Simulation summary

- amorphous InGaZnO₄ generated with a cooling rate of 3 K/ps, O atom (bonded to 1 In and 2 Ga; 3.25 Å from the defect) at an O vacancy (charge 0; the missing O was bonded to 2 In and 1 Zn; nearest metals Zn at 1.6 Å, In at 1.9 Å, In at 1.9 Å, Ga at 3.3 Å and Zn at 3.6 Å): r²SCAN (remark: such values missed their lab check; a learned potential made the glass) ¹⁷O quadrupolar coupling constant C_Q 5.04 MHz, asymmetry ηQ of the quadrupole coupling tensor 0.56